{"compound": "MgZn2Se3", "space_group": "No. 9", "system": "hydrogen at an interstitial site, in the growth that favours it most", "method": "r2SCAN with HSE06 band edges", "formation energy with Fermi level in mid gap [eV]": 2.00}